crystal & symmetry & system & functional & result \\
\hline
Ni4SnAs3 & Imm2 & - & r2SCAN meta-GGA & formation energy -0.28 eV per atom \\
CaNi$_{3}$(01$\bar{1}$2) & R$\bar{3}$m & - & r2SCAN+rVV10 & surface energy 1.74 J/m² \\
Cu$_{2}$BeSiTe$_{4}$ & I$\bar{4}$ & - & HSEsol & calculated band gap 1.44 eV \\
CdAlBiTe & Pca2$_{1}$ & temperature: 300 & Boltzmann equation in the hybrid HSE06 & mean lattice thermal conductivity at 300 K by the Boltzmann equation in HSE06 3.83 W/(m K); lattice thermal conductivity in HSE06 at 300 K in the worst direction 3.51 W/(m K); ratio of the lattice thermal conductivity in HSE06 at 300 K in the best direction to that in the worst 1.23; mean width of the phonons, as a share of their frequency, in HSE06 at 300 K 1.2 %; share of the lattice thermal conductivity that is tunnelling between modes at 300 K by the Boltzmann equation in HSE06 1.50 % \\